Computed values

| compound | space group | case | functional | result |
|---|---|---|---|---|
| Ru7Co | Fm-3m, cubic | -1.6% (001) biaxial strain | HSE12 | density of states within about 0.2 eV of the Fermi energy 0.706 states/eV per atom; strain energy Es 13.26 meV per atom; mean in-plane normal stress in the tension-positive convention -10.72 GPa |
| La4PtSe3 | Cmmm | +0.5% uniaxial strain along [010] | vdW-DF | density of states within about 0.2 eV of the Fermi energy 0.734 states/eV per atom |